DFT-r2SCAN gives In5SnSb3Te (space group P1) (-2.4% uniaxial strain along [010]) a total energy per atom referenced to zero strain of 3.248 meV atom⁻¹ and a uniaxial stress (tension positive) of -1.235 GPa.
N12-SX gives Hf2VSe4Te2 (space group P3m1) a net magnetization of 0.14 Bohr magnetons per atom.
DFT-r2SCAN gives trigonal In1 La1 Si2 (space group P3̄m1) (remark: doubtful) a lowest ω_opt(Γ) (< 0 if imaginary) of 58.87 cm⁻¹.
PBEsol+D3 predicts that orthorhombic Cd1 Te4 Zn3 (space group Amm2) has a calculated minimum direct band gap of 1.189 eV.
DFT-r2SCAN predicts that B1 HfC (+3% (111) biaxial strain, out-of-plane dimension fixed) has a lowest ω_opt(Γ) (< 0 if imaginary) of 353.5 cm⁻¹.
PBEsol+D3(BJ) gives tetragonal As2 Ba1 Na2 Sr1 (space group P4̄m2) a largest normal-mode wavenumber at the simulation cell's Brillouin-zone center of 188.1 cm⁻¹.
DFT-r2SCAN predicts that rhombohedral Au1 Cs1 F6 (space group R3̄m) ((0001) biaxial strain, ε = +1%) has a V/N of 18.9 Å³/atom.
GW (G0W0@PBEsol) predicts that hexagonal As1 Ba1 Li1 (space group P6̄m2) has a calculated band gap of 1.09 eV.
DFT-r2SCAN gives orthorhombic Ag1 C2 N3 (space group Pnma) (under uniaxial strain of -3% in the [001] direction) a total energy per atom referenced to zero strain of 0.515 meV atom⁻¹ and a uniaxial stress (tension positive) of -0.354 GPa.
TPSSh predicts that rhombohedral Pb3 S1 Sn1 Te3 (space group R3m) has a calculated band gap of 0.80 eV.
DFT-PBEsol gives cubic Fe2 Pt1 (space group Fd3̄m) a net magnetization of 1.66 Bohr magnetons per atom.
r2SCAN+rVV10 predicts that tetragonal Al1 Cu1 Ni2 (space group P4/mmm) has an average DOS within approximately ±0.2 eV of the Fermi level of 0.252 states/eV per atom, an average Fermi velocity of 4.719 10⁵ m/s, a Drude plasma energy ħω_p averaged over directions of 4.046 eV, an in-plane Drude plasma frequency of 3.481 eV, an intraband plasma energy for polarisation parallel to the c axis of 4.987 eV and a (ρλ)_avg over directions of 18.27 10⁻¹⁶ Ω m².